Simulation summary

| formula | system | method | length of the newly formed Cl-Sc bond in the product [Å] |
|---|---|---|---|
| hexacoordinate site on the (100) face of ScF3 | ligand transfer F* + AlCl(CH3)2 → Cl* + AlF(CH3)2, which hands Cl to a top Sc atom (originally bonded to 6 F), 1.62 nm² cell | r2SCAN+rVV10 | 2.51 |